DFT results

| crystal | symmetry | case | functional | remark | result |
|---|---|---|---|---|---|
| diamond (C) | - | substitutional osmium dopant, charge -1, spin 1/2, about C3v symmetry, nucleus: C with 4 C at 1.52 to 1.55 Å, 4.03 Å from the atom with the most spin, mean of 3 alike | r2SCAN on HSE06 geometries | in a test radical the isotropic part was over 25% off the all-electron value | ¹³C Fermi contact term a 23.5 MHz; b(¹³C) (where A∥ = a + 2b) 1.32 MHz |
| 4H-SiC | P63mc, No. 186 | complex of fluorine on the carbon site and scandium on the silicon site, 4H polytype, charge -1, spin 1/2, on the hexagonal site of Si and the quasi-cubic site of C, about Cs symmetry, nucleus: C with 4 Si at 1.88 to 1.94 Å, 3.46 Å from the atom with the most spin, mean of 2 alike | r2SCAN on HSE06 geometries | in a test radical the isotropic part was over 25% off the all-electron value | ¹³C Fermi contact term a 45.7 MHz; b(¹³C) (where A∥ = a + 2b) 3.51 MHz |
| monoclinic ZrO2 | P21/c | C on O's site next to Si on Zr's site, charge +1, spin 1/2, on the O site with 4 Zr at a mean 2.21 Å, about C1 symmetry, nucleus: C with 1 O at 1.43 Å, 1 Si at 1.86 Å and 2 Zr at 2.38 to 2.79 Å, part of the defect and with the most spin | DD-PBE0 on HSE06 geometries | this charge is never the stable one | ¹³C Fermi contact term a 96.9 MHz; b(¹³C) (where A∥ = a + 2b) 67.2 MHz; site spin magnetisation (Voronoi-cell integration) 0.720 electrons |
| HfZrO4 | Pc, No. 7 | complex of carbon on the oxygen site and yttrium on the hafnium site, polar orthorhombic phase, Hf and Zr in alternate (001) planes, charge 0, spin 1/2, on the O site with 2 Hf and 2 Zr at a mean 2.19 Å, about C1 symmetry, nucleus: C with 1 O at 1.43 Å, 2 Zr at 2.22 to 2.25 Å, 1 Hf at 2.41 Å and 1 Y at 2.61 Å, part of the defect and with the most spin | DD-PBE0 on HSE06 geometries | this charge is never the stable one | ¹³C Fermi contact term a 56.3 MHz; b(¹³C) (where A∥ = a + 2b) 63.2 MHz; site spin magnetisation (Voronoi-cell integration) 0.652 electrons |
| alpha-Al2O3 | R-3c, No. 167 | complex of carbon on the oxygen site and yttrium on the aluminum site, charge +3, spin 1/2, about C1 symmetry, nucleus: C with 2 O at 1.40 to 1.41 Å, 2 Al at 2.19 to 2.27 Å and 1 Y at 2.31 Å, part of the defect and with the most spin | PBEsol on HSE06 geometries | - | ¹³C Fermi contact term a 88.8 MHz; b(¹³C) (where A∥ = a + 2b) 63.9 MHz; site spin magnetisation (Voronoi-cell integration) 0.562 electrons |
| c-BN | - | complex of carbon on the boron site and oxygen on the nitrogen site, charge -1, spin 1/2, about Cs symmetry, nucleus: C with 2 N at 1.43 Å and 1 B at 1.58 Å, part of the defect and with the most spin | DD-PBE0 on HSE06 geometries | - | ¹³C Fermi contact term a 313 MHz; b(¹³C) (where A∥ = a + 2b) 77.6 MHz; site spin magnetisation (Voronoi-cell integration) 0.664 electrons |
| wurtzite AlN | P63mc | C on N's site next to C on N's site, charge -1, spin 1/2, about Cs symmetry, nucleus: C with 4 Al at 1.91 to 1.96 Å, part of the defect, 2.99 Å from the atom with the most spin | DD-PBE0 on HSE06 geometries | - | ¹³C Fermi contact term a 43.6 MHz; b(¹³C) (where A∥ = a + 2b) 34.1 MHz; site spin magnetisation (Voronoi-cell integration) 0.360 electrons |